{"formula": "Rb3Pa2S5Cl2", "sg": "I4/mmm", "xc": "r²SCAN+rVV10", "average QTAIM atomic volume of Rb [Å^3]": 29.1, "average QTAIM atomic volume of Pa [Å^3]": 19.2, "average QTAIM atomic volume of S [Å^3]": 32.8, "average QTAIM atomic volume of Cl [Å^3]": 37.8}
{"formula": "Ti3AtCl7", "sg": "#1", "xc": "r²SCAN+U+rVV10", "average QTAIM atomic volume of Ti [Å^3]": 10.5, "average QTAIM atomic volume of At [Å^3]": 42.6, "average QTAIM atomic volume of Cl [Å^3]": 30.5}
{"formula": "KIn2WF8", "sg": "#12", "xc": "r²SCAN+U", "average QTAIM atomic volume of K [Å^3]": 19.6, "average QTAIM atomic volume of In [Å^3]": 24.3, "average QTAIM atomic volume of W [Å^3]": 11.2, "average QTAIM atomic volume of F [Å^3]": 15.6}
{"formula": "CeGeOS2", "sg": "#11", "xc": "DFT (r2SCAN)", "average QTAIM atomic volume of Ce [Å^3]": 16.2, "average QTAIM atomic volume of Ge [Å^3]": 17.7, "average QTAIM atomic volume of O [Å^3]": 11.1, "average QTAIM atomic volume of S [Å^3]": 23.4}
{"formula": "SrMn2AsN2", "sg": "#2", "xc": "DFT (r2SCAN)", "average QTAIM atomic volume of Sr [Å^3]": 20.3, "average QTAIM atomic volume of Mn [Å^3]": 12.2, "average QTAIM atomic volume of As [Å^3]": 34.9, "average QTAIM atomic volume of N [Å^3]": 19.3}
{"formula": "Rb2MgPaS4", "sg": "#10", "xc": "r²SCAN+rVV10", "average QTAIM atomic volume of Rb [Å^3]": 26.9, "average QTAIM atomic volume of Mg [Å^3]": 6.3, "average QTAIM atomic volume of Pa [Å^3]": 20.3, "average QTAIM atomic volume of S [Å^3]": 32.6}
{"formula": "PaU2S6", "sg": "#71", "xc": "DFT (r2SCAN)", "average QTAIM atomic volume of Pa [Å^3]": 18.6, "average QTAIM atomic volume of U [Å^3]": 19.7, "average QTAIM atomic volume of S [Å^3]": 25.2}